DFT results

Rb₄TlO₃ [Cc]
functional: r2SCAN+rVV10
mean Bader atomic volume of rubidium: 27.7 Å^3
mean Bader atomic volume of thallium: 32.2 Å^3
mean Bader atomic volume of oxygen: 18.9 Å^3

La3Mg4Ga4 [Immm]
functional: r2SCAN
Drude plasma frequency: 2.39 eV
root mean square (RMS) electron velocity on the Fermi surface: 4.09 ×10⁵ m/s
ρλ: 38.0 ×10⁻¹⁶ Ω m²
smallest principal plasma frequency: 1.50 eV
largest intraband plasma frequency: 3.01 eV
electrical resistivity times electron mean free path (ρ·λ) for transport along the best axis: 25.0 ×10⁻¹⁶ Ω m²

Ca₃Hf₃WN₈ [R3̄m]
functional: r2SCAN
electric field gradient Vzz at Ca: -3.16 ×10²¹ V/m²
EFG asymmetry (Ca): 0.11
absolute value of eQV_zz/h at the calcium nucleus: 3.12 MHz
highest zero-field quadrupole resonance frequency of the Ca nuclei: 0.667 MHz
electric field gradient Vzz at Hf: 10.8 ×10²¹ V/m²
EFG asymmetry (Hf): 0.69

Zr₂Co [I4/mcm]
functional: r2SCAN
Zr 4d electron count per atom (filled states): 3.1
occupied Zr 4d band center relative to the Fermi level: -1.76 eV
Co 3d electron count per atom (filled states): 7.8
occupied Co 3d band center relative to the Fermi level: -2.15 eV

YSc4Ni5 [P4/mmm]
functional: r2SCAN
mean atoms-in-molecules (AIM) charge on Y: 1.46 e
mean atoms-in-molecules (AIM) charge on Sc: 1.48 e
mean atoms-in-molecules (AIM) charge on Ni: -1.48 e

C₁₄H₁₈CuMo₄N₁₀O₁₃ [P1̄]
functional: r2SCAN+rVV10 shifted to the HSE06 gap
direct absorption onset at α = 1 μm⁻¹: 3.95 eV
theoretical E_onset − Eg: 0.84 eV
direct absorption onset at α = 10 μm⁻¹: 4.58 eV
direct optical absorption coefficient α at λ = 589 nm: 0.00 per μm
ideal solar cell efficiency for a 0.5 μm thick absorber with direct absorption only: 0.8 %

Sr₃Al₂HfO₉ [P3̄m1]
functional: r2SCAN
L* value: 19
a* (CIELAB colour): 1
CIELAB yellow-blue coordinate b*: -13
C* value in CIELAB color space: 13

Na₂CuNiF₇ [Imma]
functional: HSE06
magnitude of the largest Ni magnetic moment within atomic spheres: 1.69 μB
magnitude of the largest Cu magnetic moment within atomic spheres: 1.26 μB
magnitude of the largest F magnetic moment within atomic spheres: 0.12 μB

ZrMn10Si2 [P21]
functional: r2SCAN
μ_Zr: -0.05 μB

Gd₃WO₆(BO₃) [P6₃]
functional: r2SCAN
mean atoms-in-molecules (AIM) charge on Gd: 2.24 e
mean atoms-in-molecules (AIM) charge on W: 3.11 e
mean atoms-in-molecules (AIM) charge on B: 2.40 e
mean atoms-in-molecules (AIM) charge on O: -1.36 e

C14H18Br2N2Pd [P-1]
functional: r2SCAN+rVV10
absolute value of eQV_zz/h at the bromine nucleus: 290 MHz
highest zero-field quadrupole resonance frequency of the Br nuclei: 145 MHz

Ni₃AgO [Pm3̄m]
functional: r2SCAN + SOC
orbital moment μL of Ni with magnetisation parallel to [111]: 0.036 μB
orbital moment μL of Ni with magnetisation parallel to [1 1̄ 0]: 0.037 μB